DFT results

formula & symmetry & case & functional & result \\
\hline
LaYGa2O6 (lanthanum yttrium gallium oxide) & P4/mmm & - & SevenNet-0 (machine-learned potential) & elastic constant C44 73.18 GPa \\
ordered Sc0.5Ga0.5N & P4/mmm & - & LDA & elastic constant C44 160.0 GPa \\
Al3AsGa2P4 & R3m & - & MACE-MPA-0 (machine-learned potential) & elastic constant C44 36.73 GPa; Poisson's ratio (Hill average) 0.295; Vickers hardness (empirical estimate) 6.287 GPa; longitudinal speed of sound in a polycrystal 6.626 km/s; transverse speed of sound in a polycrystal 3.570 km/s; elastic Debye temperature 428.0 K \\
As2Ga3P & I-4m2 & in the In3PAs2 lattice & GFN1-xTB (tight binding) & elastic constant C44 26.24 GPa; Poisson's ratio (Hill average) 0.153; longitudinal speed of sound in a polycrystal 3.876 km/s; transverse speed of sound in a polycrystal 2.480 km/s; elastic Debye temperature 268.6 K \\